Calculated properties

- monoclinic ZrO₂ (P2₁/c, monoclinic), Ca–Ta defect pair (Ca(Zr)–Ta(Zr)), charge -2, spin 1/2, about C1 symmetry, nucleus: Zr with 7 O at 1.98 to 2.34 Å, 3.9 Å from the atom with the most spin: r2SCAN on HSE06 geometries (remark: not checked against measurements) ⁹¹Zr nuclear quadrupole coupling constant (NQCC) -33.6 MHz
- ordered Hf₀.₅Zr₀.₅O₂ (Pc, monoclinic), Al–H defect pair (Al(Hf)–Hᵢ), polar orthorhombic phase, Hf and Zr in alternate (001) planes, charge -1, spin 1/2, about C1 symmetry, nucleus: Zr with 7 O at 2.07 to 2.25 Å, 3.54 Å from the atom with the most spin: PBEsol on HSE06 geometries (remark: not checked against measurements; this charge is never the stable one) ⁹¹Zr nuclear quadrupole coupling constant (NQCC) -26.0 MHz
- ZrSiO4 (I41/amd), F on O's site, charge 0, spin 1/2, about Cs symmetry, nucleus: Zr with 8 O at 2.12 to 2.31 Å, 3.63 Å from the atom with the most spin: r2SCAN on HSE06 geometries (remark: not checked against measurements; this charge is never the stable one) ⁹¹Zr nuclear quadrupole coupling constant (NQCC) -23.0 MHz